According to r2SCAN-D4//ωB97X-D3(BJ), the gas-phase dissociation Mo(iPrCp)2H → Mo(iPrCp)2 + H (remark: not checked against measurements) has a bond dissociation energy (BDE) at 0 K of 2.63 eV. At the PBE0-D3(BJ)//ωB97X-D3(BJ) level, Br atom loss from gaseous GeBr2I to form GeBrI (remark: not checked against measurements) shows a bond dissociation energy (BDE) at 0 K of 1.71 eV. According to PBE0-D3(BJ)//ωB97X-D3(BJ), the gas-phase dissociation IrCp(C2H4)2 → Ir(C2H4)2 + Cp (remark: not checked against measurements) has a bond dissociation energy (BDE) at 0 K of 3.74 eV. According to r2SCAN-D4//ωB97X-D3(BJ), the gas-phase dissociation PH2(vinyl) → PH(vinyl) + H (remark: not checked against measurements) has a bond dissociation energy (BDE) at 0 K of 3.02 eV. At the ωB97M-V//ωB97X-D3(BJ) level, the gas-phase dissociation HfF(NMe2)2 → HfF(NMe2) + NMe2 (remark: not checked against measurements) shows a bond dissociation energy (BDE) at 0 K of 3.72 eV. According to PBE0-D3(BJ)//ωB97X-D3(BJ), the gas-phase dissociation Ru(acac) → Ru + acac (acac: acetylacetonato) (remark: not checked against measurements; a ground state's spin is unsure; an atom's spin-orbit lowering may be too small) has a bond dissociation energy (BDE) at 0 K of 3.21 eV. At the CCSD(T)//ωB97X-D3(BJ) level, Cl atom loss from gaseous IrCl2(OH) to form IrCl(OH) (remark: not checked against measurements; a ground state's spin is unsure) shows a bond dissociation energy (BDE) at 0 K of 2.70 eV. According to ωB97M-V//ωB97X-D3(BJ), Br atom loss from gaseous IrClBr2 to form IrClBr (remark: not checked against measurements) has a bond dissociation energy (BDE) at 0 K of 1.81 eV. According to ωB97M-V//ωB97X-D3(BJ), the gas-phase dissociation CoBr → Co + Br (remark: not checked against measurements; the double hybrid and the other functionals disagree) has a bond dissociation energy (BDE) at 0 K of 3.57 eV. At the PBE0-D3(BJ)//ωB97X-D3(BJ) level, the gas-phase dissociation TiCl(OMe)3 → TiCl(OMe)2 + OCH3 (remark: not checked against measurements) shows a bond dissociation energy (BDE) at 0 K of 3.83 eV. According to CCSD(T)//ωB97X-D3(BJ), the gas-phase dissociation HfCpCl2 → HfCl2 + Cp (remark: not checked against measurements; spin-contaminated) has a bond dissociation energy (BDE) at 0 K of 4.63 eV. According to CCSD(T)//ωB97X-D3(BJ), the gas-phase dissociation FeO(OH)2 → FeO(OH) + OH (remark: not checked against measurements; some of this molecule's thresholds have a large triples correction; a ground state's spin is unsure) has a bond dissociation energy (BDE) at 0 K of 2.95 eV.